Simulation summary

Q: What does TASK on r²SCAN+rVV10 geometries give for (001)-oriented polar orthorhombic Hf0.5Zr0.5O2 (space group Pca2_1) between short-circuited titanium-terminated TiN(111) electrodes (8 cation planes thick, ordered alloy, rock-salt TiN strained to fit the film, abrupt single-domain model, polarization counted from cubic fluorite, with 1/2 O removed and 1/2 N added for each outermost cation at its top interface, at the top electrode) (remark: the same calculation in r2SCAN+rVV10 missed its lab check; includes any change in the interface's bonding)?
A: The change in electron Schottky barrier height on polarization reversal (P away from minus toward the electrode) is 0.60 eV.

Q: What does RPBE on r²SCAN+rVV10 geometries give for a shorted capacitor of polar (Pca21) Hf0.5Zr0.5O2 (111) between Pt(111) electrodes (8 cation planes thick, ordered alloy, fcc Pt strained to fit the film, abrupt single-domain model, polarization counted from cubic fluorite) (remark: the same calculation in r2SCAN+rVV10 missed its lab check; an electrode reconstructed; includes any change in the interface's bonding)?
A: The change in electron Schottky barrier height on polarization reversal (P away from minus toward the electrode) is 0.02 eV.